Calculated properties

RbK3Se2Br6Cl6 (R3m) | SevenNet-l3i5 (machine-learned potential) (remark: doubtful: it includes the strain energy of another functional's geometry) | energy of formation -1.05 eV per atom
Co4Al3Ga (Im-3m) | LDA | energy of formation -0.62 eV per atom
MoWO4Cl4 (Pm) | r²SCAN (remark: doubtful: it includes the strain energy of another functional's geometry) | energy of formation -1.71 eV per atom
CsRbSnBr2I4 (Cm) | r²SCAN (remark: doubtful: it includes the strain energy of another functional's geometry) | energy of formation -1.30 eV per atom